{"formula": "PdNi7", "sg": "R-3m", "xc": "DFT-LDA", "density of states within about 0.4 eV of the Fermi level [states/eV per atom]": 1.603, "spin polarisation near the Fermi level [%]": -58.16, "largest spin moment on one atom [μB]": 0.650}
{"formula": "FePd3", "sg": "I4/mmm", "case": "Ni substituting for Fe, 1 in 8", "xc": "r2SCAN meta-GGA", "density of states within about 0.4 eV of the Fermi level [states/eV per atom]": 0.746, "spin polarisation near the Fermi level [%]": -40.95, "net spin moment of the cell [μB]": 31.02, "largest spin moment on one atom [μB]": 3.549}
{"formula": "orthorhombic Zn2Au3Pd7", "sg": "Fmmm, no. 69", "xc": "DFT-LDA", "density of states within about 0.4 eV of the Fermi level [states/eV per atom]": 0.722}
{"formula": "Fe5Ni3Ir3Ga", "sg": "C2", "xc": "HSE06 hybrid DFT", "density of states within about 0.4 eV of the Fermi level [states/eV per atom]": 0.396, "spin polarisation near the Fermi level [%]": -27.74, "largest spin moment on one atom [μB]": 3.367}
{"formula": "rhombohedral ordered PtTe0.875Se0.125", "sg": "R3m, no. 160", "xc": "SG4", "density of states within about 0.4 eV of the Fermi level [states/eV per atom]": 0.459}
{"formula": "rhombohedral Ga2PdRhSc4", "sg": "R-3m, no. 166", "xc": "GGA-PBEsol", "density of states within about 0.4 eV of the Fermi level [states/eV per atom]": 0.649}
{"formula": "cubic TlLi3", "sg": "Fm-3m, no. 225", "case": "substitutional tin on the thallium site, sublattice concentration 1/8", "xc": "HISS", "density of states within about 0.4 eV of the Fermi level [states/eV per atom]": 0.332}
{"formula": "rhombohedral Pt2CoIrLa6", "sg": "R3, no. 146", "case": "neutral lanthanum antisite on the platinum site (next to 1 Ir and 6 La), 30 atoms per supercell", "xc": "HSE06 hybrid DFT", "density of states within about 0.4 eV of the Fermi level [states/eV per atom]": 0.690}
{"formula": "trigonal VSiC2", "sg": "P3m1, no. 156", "case": "substitutional bismuth on the silicon site (site 2 of 3), sublattice concentration 1/12", "xc": "rMS-RPBEl", "density of states within about 0.4 eV of the Fermi level [states/eV per atom]": 0.341}
{"formula": "MgAg2In", "sg": "Fm-3m", "case": "Au substituting for Ag, 1 in 16", "xc": "HSE06 hybrid DFT", "remark": "doubtful", "density of states within about 0.4 eV of the Fermi level [states/eV per atom]": 0.194}
{"formula": "monoclinic SnTi2NbS8", "sg": "C2, no. 5", "case": "substitutional zirconium on the titanium site (site 1 of 2), sublattice concentration 1/8", "xc": "DFT-LDA", "density of states within about 0.4 eV of the Fermi level [states/eV per atom]": 0.329}
{"formula": "cubic Ta", "sg": "Fd-3m, no. 227", "xc": "optB88-vdW", "density of states within about 0.4 eV of the Fermi level [states/eV per atom]": 1.125}
{"formula": "tetragonal ordered Cs0.5K0.5InPb", "sg": "P4mm, no. 99", "case": "substitutional calcium on the potassium site, sublattice concentration 1/4", "xc": "HLE17", "remark": "doubtful", "density of states within about 0.4 eV of the Fermi level [states/eV per atom]": 0.234}
{"formula": "hexagonal Rh6CaGe3Sb", "sg": "P-6m2, no. 187", "case": "substitutional silicon on the germanium site, sublattice concentration 1/9", "xc": "r2SCAN meta-GGA", "density of states within about 0.4 eV of the Fermi level [states/eV per atom]": 0.372}
{"formula": "tetragonal SnAg3La4", "sg": "I4/mmm, no. 139", "case": "substitutional aluminum on the tin site, sublattice concentration 1/4", "xc": "HSE06 hybrid DFT", "density of states within about 0.4 eV of the Fermi level [states/eV per atom]": 0.812}
{"formula": "monoclinic Mo3Ti5C2N2", "sg": "C2, no. 5", "case": "neutral nitrogen vacancy, 36 atoms per supercell", "xc": "BEEF-vdW", "density of states within about 0.4 eV of the Fermi level [states/eV per atom]": 0.689}
{"formula": "beta-Nb2C", "sg": "P-31m", "case": "B substituting for C (site 1 of 2), 8.33% B", "xc": "HSE06 hybrid DFT", "density of states within about 0.4 eV of the Fermi level [states/eV per atom]": 0.359}
{"formula": "Co3NiCu4", "sg": "Amm2", "case": "neutral Co vacancy (next to 4 Co, 6 Cu and 2 Ni), 32-atom cell", "xc": "r2SCAN meta-GGA", "density of states within about 0.4 eV of the Fermi level [states/eV per atom]": 0.692, "spin polarisation near the Fermi level [%]": -59.95, "net spin moment of the cell [μB]": 23.2, "largest spin moment on one atom [μB]": 2.006}
{"formula": "orthorhombic Al3Au2IrZrHf2", "sg": "Amm2, no. 38", "case": "neutral zirconium vacancy, 36 atoms per supercell", "xc": "rev-vdW-DF2", "density of states within about 0.4 eV of the Fermi level [states/eV per atom]": 0.599}
{"formula": "monoclinic Al4Au2Sc3", "sg": "C2/m, no. 12", "xc": "BLYP", "density of states within about 0.4 eV of the Fermi level [states/eV per atom]": 0.599}
{"formula": "Ni6CuAl5", "sg": "Immm", "xc": "TM", "density of states within about 0.4 eV of the Fermi level [states/eV per atom]": 0.514}
{"formula": "hexagonal IrMg3Ca2", "sg": "P6_3/mmc, no. 194", "xc": "vdW-DF-cx", "density of states within about 0.4 eV of the Fermi level [states/eV per atom]": 0.587}
{"formula": "cubic Ru3ZrC", "sg": "Pm-3m, no. 221", "xc": "GGA-PBEsol", "density of states within about 0.4 eV of the Fermi level [states/eV per atom]": 0.332}
{"formula": "tetragonal CuPt7Ca2P3", "sg": "I-4m2, no. 119", "case": "neutral phosphorus vacancy (5-fold site), 26 atoms per supercell", "xc": "HSE06 hybrid DFT", "remark": "doubtful: the cell's symmetry or starting geometry may have kept it from a lower structure", "density of states within about 0.4 eV of the Fermi level [states/eV per atom]": 0.381}
{"formula": "rhombohedral La8P3NTe4", "sg": "R-3m, no. 166", "case": "neutral tellurium self-interstitial, 32 atoms per supercell", "xc": "r2SCAN+SOC", "density of states within about 0.4 eV of the Fermi level [states/eV per atom]": 0.308}
{"formula": "TaTiPtAl3", "sg": "P63mc", "xc": "revTPSS", "density of states within about 0.4 eV of the Fermi level [states/eV per atom]": 0.682, "energy of mixing from Ta2PtAl3 and Ti2PtAl3 in the P63/mmc structure [meV/atom]": 16.64}
{"formula": "Ba2Au3Zn4Ge", "sg": "P-4m2", "case": "neutral Au interstitial, 30-atom cell", "xc": "r2SCAN meta-GGA", "density of states within about 0.4 eV of the Fermi level [states/eV per atom]": 0.401}
{"formula": "La5IrGa2", "sg": "Pbam", "case": "neutral La vacancy (next to 2 Ir), 32-atom cell", "xc": "HSE12", "density of states within about 0.4 eV of the Fermi level [states/eV per atom]": 0.662}
{"formula": "orthorhombic Zn6CoIr", "sg": "Pmm2, no. 25", "case": "substitutional gallium on the zinc site (site 1 of 4), sublattice concentration 1/24", "xc": "BEEF-vdW", "density of states within about 0.4 eV of the Fermi level [states/eV per atom]": 0.438}
{"formula": "trigonal Co2RuMo3Si3", "sg": "P3m1, no. 156", "xc": "GGA-PBEsol", "density of states within about 0.4 eV of the Fermi level [states/eV per atom]": 0.578}
{"formula": "orthorhombic Cu5AuAg2", "sg": "Cmmm, no. 65", "xc": "PBEsol+D3(BJ)", "density of states within about 0.4 eV of the Fermi level [states/eV per atom]": 0.276}
{"formula": "Pb2Si3Ge5", "sg": "Imm2", "xc": "r2SCAN meta-GGA", "density of states within about 0.4 eV of the Fermi level [states/eV per atom]": 0.099, "energy of mixing from PbSi4 and PbGe4 in the Imm2 structure [meV/atom]": -4.552}